Calculated properties

Q: What does rMS-RPBEl give for AgCdGaTe3 in Cm, monoclinic (remark: doubtful: the gap is so narrow that the bands may be crossed or inverted)?
A: The theoretical VBM–CBM gap is 0.05 eV.

Q: What does mBEEF give for ScGeO in P4/nmm, tetragonal?
A: The density of states within about 0.2 eV of the Fermi energy is 0.191 states/eV per atom.

Q: What does DFT-r2SCAN give for Y-site Zr (Zr_Y) in YB4 in P4/mbm, tetragonal (1 in every 8 substituted)?
A: The lattice constant a is 7.077 angstrom, the cell parameter along the c axis is 4.004 angstrom, the mean dopant–neighbour distance over the 18 closest atoms is 2.795 angstrom and the relative variation of the volume per atom is -1.075 %.

Q: What does vdW-DF2 give for Sr-site La (La_Sr) in Sr2IrPt3Ge4 in C222, orthorhombic (1 in every 6 substituted) (remark: doubtful: it includes the strain energy of another functional's geometry)?
A: The ΔE_sub is -0.24 eV.

Q: What does PBEsol+D3(BJ) give for the ordered Ba0.5Sr0.5Au2 (11-20) surface in P6/mmm, hexagonal (7.1 Å thick film)?
A: The density of states within about 0.2 eV of the Fermi energy is 0.307 states/eV per atom.

Task: estimate the PET-MAD-S 1.6+D3(BJ) (machine-learned potential) result for a two-dimensional structure of TiP2S6 in R3, rhombohedral (1L).
Answer: enthalpy of formation -0.70 eV/atom

Task: estimate the r2SCAN+SOC result for a neutral vacancy on the Pt sublattice (V_Pt) (next to 2 Hf, 8 Pt and 2 Sc) in ScHfPt6 in P4/mmm, tetragonal (calculated in a cell of 32 atoms).
Answer: density of states within about 0.4 eV of the Fermi energy 0.407 states/eV per atom

Task: estimate the SevenNet-l3i5 (machine-learned potential) result for Sr8Ir4CoPt3 in R3m, rhombohedral.
Answer: elastic stiffness coefficient c44 0.67 GPa, highest Gamma-point phonon wavenumber of the calculated cell 312.1 cm-1, excess enthalpy over a mechanical mixture of R3m Sr2IrPt and R3m Sr2IrCo -10.27 meV per atom and VRH Poisson's ratio 0.361

Q: What does r2SCAN0 give for O-site P (P_O) (site 3 of 4) in Ba2ZnO3 in C2/c, monoclinic (1 in every 12 substituted)?
A: The theoretical E_gap (HOMO-LUMO) is 2.191 eV, the M_tot per cell is 1 μB and the highest spin magnetic moment among all atomic sites is 0.356 μB.

Task: estimate the mBEEF result for neutral C at an interstitial site (C_i) in Ca3Pt2Ge3 in P2_1/m, monoclinic (calculated in a cell of 32 atoms).
Answer: density of states within about 0.4 eV of the Fermi energy 0.449 states/eV per atom

Task: estimate the DFT-PBEsol result for the KMnCl3 (100) surface in P4/mbm, tetragonal (6.9 Å thick film) (remark: not the ground state).
Answer: electron affinity 3.55 eV

Task: estimate the LDA+U result for the (110) surface of Sr2V2O7 in C2/m (17.6 Å film).
Answer: electron affinity 2.79 eV